Computed values

| compound | space group | system | functional | remark | result |
|---|---|---|---|---|---|
| monoclinic ZrO2 | P21/c | Li on Zr's site, net spin 0 μB at charge -1 and 1 μB at charge -2 | HSE06 hybrid DFT | one charge is never the lowest (negative U) | mass-weighted displacement ΔQ between the charge states (-1/-2) 6.28 amu^½ Å; largest displacement of an atom between the charge states (-1/-2) 0.90 Å |
| beta-N₄Si₃ | P6₃/m | boron-for-silicon substitution, spin-polarized, total moment 1 μB at charge state 0 and 0 μB at charge state -1 | HSE06 hybrid DFT | - | mass-weighted displacement ΔQ between the charge states (0/-1) 1.19 amu^½ Å; largest displacement of an atom between the charge states (0/-1) 0.13 Å |
| an O vacancy near the interface of SiO2 on the polar faces of 4H-SiC | - | 0.7 Å into the amorphous SiO2 from interface 2, the C face, (000-1), of 4H-SiC against SiO2, at a site bonded to 1 C + 1 Si | HSE06 hybrid DFT | one site in one model; one charge is only metastable; the defect moves or rebonds away from this site; this method missed its lab check; includes rebonding | mass-weighted displacement ΔQ between the charge states (0/-2) 7.6 amu^½ Å |
| near-interface H interstitial at coherently strained Al₀.₂₅Ga₀.₇₅N on GaN(0001) | - | 2.5 Å into the Al0.25Ga0.75N from interface 1, the Ga face, (0001), of GaN against Al0.25Ga0.75N, bonded to 1 Ga + 1 N at charge +1, bonded to 1 Al + 2 Ga at charge -1 | HSE06 hybrid DFT | one site in one model; its depth differs with its charge; this method missed its lab check; includes rebonding | mass-weighted displacement ΔQ between the charge states (+1/-1) 7.5 amu^½ Å |
| monoclinic HfO₂ | - | copper-for-hafnium substitution, net magnetization 1 μB (q = 0), 2 μB (q = -1), metastable geometry for q = 0 | HSE06 hybrid DFT | the same atoms are lower as another defect; may be a broken-symmetry spin state; the spin is unsure | mass-weighted displacement ΔQ between the charge states (0/-1) 2.89 amu^½ Å; largest displacement of an atom between the charge states (0/-1) 0.12 Å |
| diamond cubic Si | Fd-3m | vacancy of Si next to a vacancy of Si, net spin 1 μB at charge -1 and 0 μB at charge -2 | HISS | the spin is unsure; may be a broken-symmetry spin state | mass-weighted displacement ΔQ between the charge states (-1/-2) 3.50 amu^½ Å; largest displacement of an atom between the charge states (-1/-2) 0.27 Å |
| alpha-quartz O₂Si | P3₂21 | nitrogen-for-oxygen substitution, spin-polarized, total moment 2 μB at charge state +1 and 1 μB at charge state 0 | DD-r2SCAN | - | mass-weighted displacement ΔQ between the charge states (+1/0) 2.23 amu^½ Å; largest displacement of an atom between the charge states (+1/0) 0.27 Å |
| 4H-CSi | - | platinum-for-silicon substitution, at the h site of Si, total magnetic moment 3 μ_B for q = -1 and 2 μ_B for q = -2 | HISS | - | mass-weighted displacement ΔQ between the charge states (-1/-2) 0.75 amu^½ Å; largest displacement of an atom between the charge states (-1/-2) 0.08 Å |
| β-Ga2O3 | C2/m | C on O's site, on the O site with 3 Ga neighbours at a mean 1.87 Å, net spin 0 μB at charge 0 and 1 μB at charge -1 | HSE06 hybrid DFT | - | mass-weighted displacement ΔQ between the charge states (0/-1) 4.06 amu^½ Å; largest displacement of an atom between the charge states (0/-1) 0.62 Å |
| alpha-Al₂O₃ | R-3c | interstitial carbon, net magnetization 1 μB (q = +1), 0 μB (q = 0), metastable geometry for q = 0 | HISS | one charge is never the lowest (negative U) | mass-weighted displacement ΔQ between the charge states (+1/0) 5.23 amu^½ Å; largest displacement of an atom between the charge states (+1/0) 1.00 Å |
| InGaZnO4 | P2/m | Ga on Zn's site next to a vacancy of O, with its cations ordered, on the O site with 3 In + 1 Zn neighbours at a mean 2.12 Å, net spin 0 μB at charge +3 and 1 μB at charge +2 | HSE06 hybrid DFT | one charge is never the lowest (negative U); the pair isn't bound at some charges | mass-weighted displacement ΔQ between the charge states (+3/+2) 3.55 amu^½ Å; largest displacement of an atom between the charge states (+3/+2) 0.17 Å |
| wurtzite GaN | P63mc | Ge on N's site, net spin 3 μB at charge +2 and 2 μB at charge +1, in a metastable form at charge +1 | r2SCAN meta-GGA | - | mass-weighted displacement ΔQ between the charge states (+2/+1) 1.63 amu^½ Å; largest displacement of an atom between the charge states (+2/+1) 0.11 Å |